an O vacancy near the interface of amorphous Al2O3 on bixbyite In2O3(001), 0.1 Å into the bixbyite In2O3 from interface 2, at a site bonded to 1 Al + 2 In by DFT-HSE06 (remark: one site in one model; shallow levels aren't counted) -> charge state q of lowest formation energy for EF from VBM to CBM of bixbyite In2O3 2 e